Task: estimate the RPBE on rescaled r2SCAN geometries result for the substitutional F-P pair (both on Cu sites) in Cu (copper) (space group Fm$\bar{3}$m, No. 225) (108-atom host supercell) (remark: the same calculation in r2SCAN missed its lab check on indium's pairs in Cu and Ag; the two sharing one site, which wasn't tried, may be lower).
Answer: binding energy of the lowest-energy configuration found (positive = attractive) 0.248 eV

Task: estimate the rev-vdW-DF2 on r2SCAN+rVV10 geometries result for Sn single atom on freestanding graphene with a one-hexagon pore whose 6 edge atoms are singly passivated by H (remark: the same calculation in r2SCAN+rVV10 missed its lab check).
Answer: −ΔE$_{ads}$ at the most stable site, relative to the free atom 1.39 eV, transition-state energy for penetration relative to the free atom 0.32 eV, energy at the most stable site relative to an adatom on the pristine sheet -0.92 eV and energy relative to an adatom on the pristine sheet at the transition state for passing through 0.79 eV

Task: estimate the rev-vdW-DF2 on r2SCAN+rVV10 geometries result for lone tantalum atom on a free-standing one-layer 1H-MoTe$_{2}$ membrane with one missing Te atom in the top face (remark: the same calculation in r2SCAN+rVV10 missed its lab check).
Answer: −ΔE$_{ads}$ at the most stable site, relative to the free atom 7.10 eV, transition-state energy for penetration relative to the free atom -4.82 eV, energy at the most stable site relative to an adatom on the pristine sheet -4.88 eV and energy relative to an adatom on the pristine sheet at the transition state for passing through -2.59 eV

Task: estimate the rev-vdW-DF2 on r2SCAN+rVV10 geometries result for single Rh atom on unsupported single-vacancy (SV) graphene, one C removed and the 3 vacancy-edge atoms exchanged for N (remark: the same calculation in r2SCAN+rVV10 missed its lab check).
Answer: −ΔE$_{ads}$ at the most stable site, relative to the free atom 4.38 eV, transition-state energy for penetration relative to the free atom -2.29 eV, energy at the most stable site relative to an adatom on the pristine sheet -2.61 eV and energy relative to an adatom on the pristine sheet at the transition state for passing through -0.52 eV

Q: What does RPBE on r2SCAN+rVV10 geometries give for single Mn atom on freestanding 1T-PtS$_{2}$ monolayer with one S vacancy in the top S layer (remark: the same calculation in r2SCAN+rVV10 missed its lab check; a lower state that displaces an atom of the sheet isn't counted)?
A: The −ΔE$_{ads}$ at the most stable site, relative to the free atom is 3.10 eV and the energy at the most stable site relative to an adatom on the pristine sheet is -0.82 eV.

Task: estimate the PBEsol on rescaled r2SCAN geometries result for the Al-N pair (Al on Ir's site and interstitial N) in Ir (space group Fm-3m) (108-site supercell, 4.22 Å apart, sharing 1 host neighbour, N beside 4 Ir) (remark: not checked against measurements; the interaction reaches far, so further shells and periodic images may matter).
Answer: binding energy (positive for attraction) 0.086 eV

Task: estimate the rev-vdW-DF2 on r2SCAN+rVV10 geometries result for one W atom on free-standing monolayer h-BN with a single N vacancy (remark: the same calculation in r2SCAN+rVV10 missed its lab check).
Answer: −ΔE$_{ads}$ at the most stable site, relative to the free atom 4.96 eV, transition-state energy for penetration relative to the free atom -2.39 eV, energy at the most stable site relative to an adatom on the pristine sheet -4.62 eV and energy relative to an adatom on the pristine sheet at the transition state for passing through -2.05 eV

Task: estimate the RPBE on rescaled r2SCAN geometries result for the Cu-N pair (Cu on Al's site and interstitial N) in Al (space group Fm-3m) (108-site supercell, 3.38 Å apart, sharing 2 host neighbours, N beside 4 Al) (remark: not checked against measurements; takes r2SCAN's k-mesh correction, which is too large for this functional; may not be converged with the k-mesh).
Answer: binding energy (positive for attraction) 0.034 eV

Q: What does RPBE on r2SCAN+rVV10 geometries give for single cobalt adatom on suspended monolayer HfS$_{2}$ (1T polytype) without defects (remark: the same calculation in r2SCAN+rVV10 missed its lab check)?
A: The −ΔE$_{ads}$ at the most stable site, relative to the free atom is 3.19 eV and the transition-state energy for penetration relative to the free atom is -0.88 eV.

Task: estimate the r2SCAN+rVV10 result for one bismuth atom on an unsupported hexagonal BN monolayer with a 21.8° tilt boundary of five- and seven-membered rings, with N-N bonds (remark: this method missed its lab check).
Answer: −ΔE$_{ads}$ at the most stable site, relative to the free atom 0.38 eV, transition-state energy for penetration relative to the free atom 5.08 eV, lowest-energy-site energy with respect to bulk bismuth 2.17 eV, energy at the through-sheet saddle point with respect to bulk bismuth 7.63 eV, energy at the most stable site relative to an adatom on the pristine sheet -0.20 eV and energy relative to an adatom on the pristine sheet at the transition state for passing through 5.26 eV

Q: What does rev-vdW-DF2 on r2SCAN+rVV10 geometries give for single Bi atom on freestanding pristine monolayer 1H-MoSe$_{2}$ (remark: the same calculation in r2SCAN+rVV10 missed its lab check)?
A: The −ΔE$_{ads}$ at the most stable site, relative to the free atom is 0.39 eV and the transition-state energy for penetration relative to the free atom is 4.94 eV.

Q: What does r2SCAN+rVV10 on rev-vdW-DF2 geometries give for one Mn atom on a free-standing 1H-TaS$_{2}$ monolayer with a top-bottom S vacancy pair at the closest possible separation (remark: this method missed its lab check; noisy, as this method makes the sheet falsely magnetic)?
A: The −ΔE$_{ads}$ at the most stable site, relative to the free atom is 3.57 eV, the transition-state energy for penetration relative to the free atom is -1.17 eV, the energy at the most stable site relative to an adatom on the pristine sheet is -0.22 eV and the energy relative to an adatom on the pristine sheet at the transition state for passing through is 2.18 eV.

Task: estimate the rev-vdW-DF2 on r2SCAN+rVV10 geometries result for Sn adatom on free-standing O-doped 1H-WSe$_{2}$ monolayer (one upper-face Se replaced by O) (remark: the same calculation in r2SCAN+rVV10 missed its lab check).
Answer: −ΔE$_{ads}$ at the most stable site, relative to the free atom 1.16 eV, transition-state energy for penetration relative to the free atom 3.85 eV, energy at the most stable site relative to an adatom on the pristine sheet -0.18 eV and energy relative to an adatom on the pristine sheet at the transition state for passing through 4.82 eV

Task: estimate the r2SCAN+rVV10 result for one Rh adatom on freestanding monolayer h-BN with a single V_B, in-plane lattice expanded by 2% biaxially (remark: this method missed its lab check).
Answer: −ΔE$_{ads}$ at the most stable site, relative to the free atom 8.46 eV, transition-state energy for penetration relative to the free atom -6.36 eV, lowest-energy-site energy with respect to bulk rhodium -2.67 eV, energy at the through-sheet saddle point with respect to bulk rhodium -0.58 eV, energy at the most stable site relative to an adatom on the pristine sheet -7.31 eV and energy relative to an adatom on the pristine sheet at the transition state for passing through -5.21 eV

Q: What does PBEsol on rescaled r2SCAN geometries give for the N-O pair (N off-centre on a vacant Ni site and O off-centre on a vacant Ni site) in NiAl (space group Pm-3m) (CsCl type structure, 108-site supercell, 2.65 Å apart, on lattice sites 4.05 Å apart, sharing 2 host neighbours, N beside 4 Al and 1 Ni, O beside 4 Al and 1 Ni) (remark: not checked against measurements; may include binding to the vacancies beside the guests; the interaction reaches far, so further shells and periodic images may matter)?
A: The binding energy (positive for attraction) is 0.442 eV.

Q: What does HSE06+rVV10 on r2SCAN+rVV10 geometries give for one Mn atom adsorbed on suspended graphene with an SW(55-77) defect (remark: the same calculation in r2SCAN+rVV10 missed its lab check)?
A: The −ΔE$_{ads}$ at the most stable site, relative to the free atom is 0.75 eV, the transition-state energy for penetration relative to the free atom is 3.67 eV, the energy at the most stable site relative to an adatom on the pristine sheet is -0.72 eV and the energy relative to an adatom on the pristine sheet at the transition state for passing through is 3.71 eV.

Q: What does RPBE on r2SCAN+rVV10 geometries give for one Li atom on free-standing monolayer 1T-TiS2 with two S vacancies, one in each face and as close as they can be (remark: the same calculation in r2SCAN+rVV10 missed its lab check; the empty opening is metastable)?
A: The −ΔE$_{ads}$ at the most stable site, relative to the free atom is 2.91 eV, the transition-state energy for penetration relative to the free atom is -1.37 eV, the energy at the most stable site relative to an adatom on the pristine sheet is 0.26 eV and the energy relative to an adatom on the pristine sheet at the transition state for passing through is 1.80 eV.

Task: estimate the HSE06+rVV10 on r2SCAN+rVV10 geometries result for one Pt atom on free-standing monolayer 1H-MoS2 with O in place of one S of the upper face (remark: the same calculation in r2SCAN+rVV10 missed its lab check).
Answer: −ΔE$_{ads}$ at the most stable site, relative to the free atom 2.87 eV, transition-state energy for penetration relative to the free atom 1.56 eV, energy at the most stable site relative to an adatom on the pristine sheet 0.01 eV and energy relative to an adatom on the pristine sheet at the transition state for passing through 4.44 eV

Task: estimate the rev-vdW-DF2 on r2SCAN+rVV10 geometries result for Pd adatom on free-standing 1H-MoS$_{2}$ monolayer with a MoS_6 vacancy, one Mo removed with all six nearest S (remark: the same calculation in r2SCAN+rVV10 missed its lab check; the empty opening is metastable).
Answer: −ΔE$_{ads}$ at the most stable site, relative to the free atom 5.65 eV and energy at the most stable site relative to an adatom on the pristine sheet -3.30 eV

Task: estimate the rev-vdW-DF2 on r2SCAN+rVV10 geometries result for one Al adatom on freestanding intact graphene with the in-plane lattice expanded by 2% biaxially (remark: the same calculation in r2SCAN+rVV10 missed its lab check; may not be converged).
Answer: −ΔE$_{ads}$ at the most stable site, relative to the free atom 1.30 eV and transition-state energy for penetration relative to the free atom 7.11 eV

Q: What does RPBE on r2SCAN+rVV10 geometries give for one Nb atom on unsupported monolayer h-BN with a four-atom pore (one B and its three neighbours missing) (remark: the same calculation in r2SCAN+rVV10 missed its lab check)?
A: The −ΔE$_{ads}$ at the most stable site, relative to the free atom is 2.30 eV and the energy at the most stable site relative to an adatom on the pristine sheet is -1.83 eV.

Task: estimate the rev-vdW-DF2 on r2SCAN+rVV10 geometries result for single Sn atom on freestanding 1T-HfS$_{2}$ monolayer with one S vacancy in the top S layer (remark: the same calculation in r2SCAN+rVV10 missed its lab check).
Answer: −ΔE$_{ads}$ at the most stable site, relative to the free atom 3.01 eV, transition-state energy for penetration relative to the free atom 0.82 eV, energy at the most stable site relative to an adatom on the pristine sheet -0.76 eV and energy relative to an adatom on the pristine sheet at the transition state for passing through 3.07 eV

Q: What does HSE06+rVV10 on r2SCAN+rVV10 geometries give for one Bi atom on free-standing monolayer 1H-MoS2 with two neighbouring empty S columns (remark: the same calculation in r2SCAN+rVV10 missed its lab check)?
A: The −ΔE$_{ads}$ at the most stable site, relative to the free atom is 3.58 eV, the transition-state energy for penetration relative to the free atom is -0.74 eV, the energy at the most stable site relative to an adatom on the pristine sheet is -3.21 eV and the energy relative to an adatom on the pristine sheet at the transition state for passing through is -0.37 eV.

Q: What does rev-vdW-DF2 on r2SCAN+rVV10 geometries give for single Pt atom on freestanding 1T-PtS$_{2}$ monolayer with two S vacancies at nearest sites on opposite faces (remark: the same calculation in r2SCAN+rVV10 missed its lab check; the empty opening is metastable)?
A: The −ΔE$_{ads}$ at the most stable site, relative to the free atom is 5.55 eV, the transition-state energy for penetration relative to the free atom is -3.36 eV, the energy at the most stable site relative to an adatom on the pristine sheet is -2.06 eV and the energy relative to an adatom on the pristine sheet at the transition state for passing through is 0.13 eV.